DFT results

With HSE06 ΔSCF on r2SCAN+rVV10 geometries, we obtain for a surface Hf atom (bonded to 6 O, and to Cl of the adsorbate; 3.2 Å below the adsorbate-free surface's top heavy atom; one of 2 alike) beside reacted WCl6 (split into Cl5W (on Hf and O) and Cl (on Hf)) on amorphous HfO2 with 6.7 OH per nm² (coverage 0.84 per nm²) (remark: its lab check passed, but had no case like this; one small patch, and a learned potential made the glass; its calibration, in a metal, may not carry over; other products may be lower; less sure for a transition metal in a compound) a Hf 4f7/2 BE (vs. E$_{vac}$ of the adsorbate-free surface, one-point calibration to experiment) of 21.25 eV.